Computed values

Crystal & Case & Method & Remark & Hf 4f7/2 binding energy (referenced to the vacuum level of the adsorbate-free surface, calibrated to one measured line) [eV] \\
\hline
fluorinated (1̄11) face of monoclinic-phase HfO₂ carrying 18.3 fluorine atoms per square nanometer & surface Hf atom (bonded to 3 O and 4 F, and to O of the adsorbate; 2.1 Å below the adsorbate-free surface's top heavy atom) beside intact adsorbed HCOOH, adsorbed at a surface density of 0.76 × 10¹⁴ per cm² & HSE06 ΔSCF on r²SCAN+rVV10 geometries & its lab check passed, but had no case like this; the surface is metastable, as it has a lower form; its calibration, in a metal, may not carry over; a bond of the surface opens; less sure for a transition metal in a compound & 25.01 \\